{"compound": "Si(001)–SiO2 interface", "system": "added P atom (bonded to 4 Si at 2.33 to 2.36 Å; 3.7 Å into the Si from the interface) at P on Si's site with added H (charge +2; 2.7 Å into the Si from the interface) in a stack", "method": "HSE06", "remark": "one small model of the interface", "phosphorus partial atomic charge (IAO scheme, ground state) [e]": -0.01}
{"compound": "amorphous indium gallium zinc oxide with an atomic ratio of In:Ga:Zn = 1:2:1", "system": "O atom (bonded to 2 In and 1 Ga; 2.10 Å from the defect) at interstitial H (charge -1; as a hydroxyl; nearest metals Ga at 2.5 Å, Ga at 2.5 Å, Ga at 2.8 Å, In at 2.8 Å and In at 3.0 Å)", "method": "r2SCAN", "remark": "such values missed their lab check; a learned potential made the glass; it may ionize in a larger cell; metals trap two of the electrons, and in HSE06 such forms are almost never as stable as charge +1; includes a lasting rearrangement of the glass; the sign means little, as η is near 1", "C_Q(¹⁷O) [MHz]": 4.94, "asymmetry parameter η of the electric field gradient tensor": 0.98}
{"compound": "bare Mo(110)", "system": "band of the antisymmetric C-H stretch of CH3 bonded to three Mo (one mode per cell) at the reacting site after the step OMe* → O* + CH3* (earlier: OMe is adsorbed alone), 1.1 nm² cell", "method": "r²SCAN+rVV10", "remark": "not checked against measurements; the product may have lower forms", "absolute IR intensity A per cell (E-field perpendicular to the surface) [km/mol]": 0.0}
{"compound": "cubic Y2O3", "space_group": "Ia-3", "system": "Si on Y's site next to a vacancy of O, charge 0, spin 1/2, on the Y site with 6 O at a mean 2.28 Å, about C1 symmetry, nucleus: Y with 5 O at 2.17 to 2.33 Å, 3.95 Å from the atom with the most spin", "method": "DD-PBE0 on HSE06 geometries", "remark": "this charge is never the stable one", "local spin population from Voronoi analysis [electrons]": 0.075}